Computed values

Calculations on LaTlSeTe (P-6m2) (fixed YTlSeTe cell) with B3LYP yield a calculated energy gap of 2.27 eV.

Calculations on HfZrNb2N4 (P3m1) (fixed HfZrRu2N4 cell) with HSE06+D3(BJ) yield a DOS near E_F (about ±0.2 eV) of 0.251 states/eV per atom.

With DFT-r2SCAN, we obtain for AlNb2Mo (Immm) a K_0 of 178 GPa.

With PBEsol+DMFT, we obtain for Tl-2212 (Ba2CaCu2Tl2O8) a maximum long-time d-shell magnetic moment in the paramagnetic phase of 0.128 Bohr magnetons, a largest instantaneous d-shell moment m_inst of 0.726 Bohr magnetons and a quasiparticle mass enhancement of 1.424.